compound	space group	system	method	result
RuRh$_4$Ni$_5$	#156	+1.5% equibiaxial strain in (0001)	DFT (r2SCAN)	density of states within about 0.2 eV of the Fermi level 1.353 states/eV per atom; spin polarisation near the Fermi level -35.34 %; largest spin moment on one atom 1.014 μB; energy relative to the unstrained cell 7.566 meV/atom; mean in-plane stress, positive in tension 6.149 GPa
Y$_3$Ir	#63	2 GPa	DFT (LDA)	density of states within about 0.2 eV of the Fermi level 1.154 states/eV per atom
NbAg	#123	-	DFT-PBEsol	density of states within about 0.2 eV of the Fermi level 0.895 states/eV per atom; mean Fermi velocity 5.541 10⁵ m/s
Fe$_2$IrAl$_3$	#123	-	vdW-DF2	density of states within about 0.2 eV of the Fermi level 0.686 states/eV per atom; spin polarisation near the Fermi level -63.95 %; largest spin moment on one atom 0.587 μB
La$_3$CuZn$_2$CdSi$_2$	#38	-	DFT (r2SCAN)	density of states within about 0.2 eV of the Fermi level 0.335 states/eV per atom
TaRuCoAl	Pmmm	-	DFT-PBEsol	density of states within about 0.2 eV of the Fermi level 0.637 states/eV per atom; mean Fermi velocity 3.244 10⁵ m/s; spin polarisation near the Fermi level 36.52 %; largest spin moment on one atom 0.563 μB; magnetocrystalline anisotropy (positive for an easy axis) 0.044 meV/atom; magnetocrystalline anisotropy per volume (positive for an easy axis) 0.520 MJ/m³
Mn2 Pb1 Si1 Y1	I4mm	constrained to the YMn2GeSi lattice	DFT-PBEsol	density of states within about 0.2 eV of the Fermi level 0.502 states/eV per atom; spin polarisation near the Fermi level -5.90 %; largest spin moment on one atom 1.792 μB; magnetocrystalline anisotropy (positive for an easy axis) 0.304 meV/atom; magnetocrystalline anisotropy per volume (positive for an easy axis) 3.123 MJ/m³; orbital moment of the most magnetic element 0.025 μB
nickel dioxide	#225	-	r²SCAN+rVV10	density of states within about 0.2 eV of the Fermi level 0.758 states/eV per atom; mean Fermi velocity 2.671 10⁵ m/s; energy relative to the P-3m1 structure 546.1 meV/atom